DFT results

Formula  System  Functional  Remark  Result
amorphous Ga-Zn oxide (Ga:Zn = 1:2)  O atom (bonded to 1 Ga and 3 Zn; 3.01 Å from the defect) at an O vacancy (charge 0; the missing O was bonded to 1 Ga and 2 Zn; nearest metals Ga at 1.5 Å, Zn at 1.5 Å, Zn at 2.1 Å, Ga at 3.2 Å and Zn at 3.4 Å)  LAK on r2SCAN geometries  such values missed their lab check; a learned potential made the glass  ¹⁷O quadrupolar coupling constant C_Q 2.03 MHz
amorphous In-Ga-Zn oxide (In:Ga:Zn = 2:1:3)  O atom (bonded to 1 In, 1 Ga and 1 Zn; 3.61 Å from the defect) at interstitial H (charge +1; as a hydroxyl; nearest metals Ga at 2.4 Å, In at 2.5 Å, Zn at 2.6 Å, Zn at 2.7 Å and In at 3.2 Å)  HSE06 on r2SCAN geometries  such values missed their lab check; a learned potential made the glass; includes a lasting rearrangement of the glass  ¹⁷O quadrupolar coupling constant C_Q 5.02 MHz
amorphous In-Zn oxide (In:Zn = 5:1)  O atom (bonded to 4 In at 2.08 to 2.59 Å), defect-free, quenched sample 5  HSE06 on r2SCAN geometries  such values missed their lab check; a learned potential made the glass  ¹⁷O quadrupolar coupling constant C_Q 1.93 MHz
amorphous In-Zn oxide (In:Zn = 1:2)  O atom (bonded to 3 In and 1 Zn; 3.10 Å from the defect) at an O vacancy holding one H (charge -1; as H on metal; the missing O was bonded to 4 Zn; nearest metals Zn at 1.8 Å, Zn at 1.8 Å, Zn at 2.0 Å, Zn at 2.1 Å and Zn at 2.9 Å)  HSE06 on r2SCAN geometries  such values missed their lab check; a learned potential made the glass; it may ionize in a larger cell; metals trap two of the electrons, and in HSE06 such forms are almost never as stable as charge +1  ¹⁷O quadrupolar coupling constant C_Q 1.69 MHz
amorphous In-Ga oxide (In:Ga = 2:1)  O atom (bonded to 3 In and 1 Ga; to 2 In and 1 Ga without the defect; 3.69 Å from the defect) at interstitial H (charge +1; as a hydroxyl; nearest metals In at 2.3 Å, Ga at 2.4 Å, Ga at 2.7 Å, In at 3.0 Å and In at 3.2 Å)  r2SCAN  such values missed their lab check; a learned potential made the glass  ¹⁷O quadrupolar coupling constant C_Q 4.20 MHz; asymmetry η<sub>Q</sub> of the quadrupole coupling tensor 0.52
amorphous InGaZnO4 of low density (5.24 g/cm³)  O atom (bonded to 2 Ga and 1 Zn; 2.52 Å from the defect) at an O vacancy with one H 4.2 Å away (charge -1; as H on metal; the missing O was bonded to 2 In and 1 Zn; the metals nearest to the vacant site are In at 1.6 Å, In at 1.8 Å, Zn at 2.2 Å, Zn at 2.6 Å and In at 3.4 Å)  HSE06 on r2SCAN geometries  such values missed their lab check; a learned potential made the glass; metals trap two of the electrons, and in HSE06 such forms are almost never as stable as charge +1  ¹⁷O quadrupolar coupling constant C_Q 5.02 MHz
amorphous GaZnO_x (Ga/Zn = 1/1)  O atom (bonded to 2 Ga and 1 Zn at 1.82 to 2.05 Å), sample 3, generated by quenching, no defect introduced  r2SCAN  such values missed their lab check; a learned potential made the glass  ¹⁷O quadrupolar coupling constant C_Q 3.64 MHz; asymmetry η<sub>Q</sub> of the quadrupole coupling tensor 0.70
amorphous In-Ga-Zn-O (In:Ga:Zn = 1:3:6)  O atom (bonded to 1 Ga and 2 Zn; 2.77 Å from the defect) at an O vacancy holding one H (charge +1; as H on metal; the missing O was bonded to 1 Ga and 3 Zn; nearest metals Ga at 1.8 Å, Zn at 2.0 Å, Zn at 2.3 Å, Zn at 2.8 Å and Ga at 3.4 Å)  LAK on r2SCAN geometries  such values missed their lab check; a learned potential made the glass  ¹⁷O quadrupolar coupling constant C_Q 4.00 MHz